DFT results

With r2SCAN+rVV10, we obtain for a shorted capacitor of polar (Pca21) Hf0.5Zr0.5O2 (001) between N-ended TiN(111) electrodes (4 cation planes thick, ordered alloy, rock-salt TiN strained to fit the film, abrupt single-domain model, polarization counted from cubic fluorite, polarity named as it started, planes counted from the interface that the polarization points away from) (remark: not checked against measurements; the film didn't stay uniform, so its phase and any polarization are only the starting ones; an electrode reconstructed) a mean Bader charge per cation in cation plane 1 of 2.63 e, a mean Bader charge per cation in cation plane 2 of 2.67 e, a mean Bader charge per cation in cation plane 3 of 2.67 e and a mean Bader charge per cation in cation plane 4 of 2.59 e.